Q: What does G0W0 with the Bethe-Salpeter equation (from r2SCAN) give for calcium hafnium oxide (Ca2Hf5O12) (space group P-1)?
A: The lowest direct excitonic transition energy from G₀W₀ and the Bethe–Salpeter equation is 6.01 eV and the calculated binding energy of the exciton associated with the optical gap is 0.80 eV.

Q: What does G0W0 with the Wannier-Mott model (from r2SCAN) give for gallium aluminum phosphide (GaAlP2) (space group Pna21) (remark: with the binding by the Wannier-Mott model)?
A: The lowest direct excitonic transition energy from G₀W₀ and the Bethe–Salpeter equation is 2.67 eV.

Task: estimate the G0W0 with the Wannier-Mott model (from r2SCAN) result for B3 beryllium telluride (remark: with the binding by the Wannier-Mott model).
Answer: lowest direct excitonic transition energy from G₀W₀ and the Bethe–Salpeter equation 5.02 eV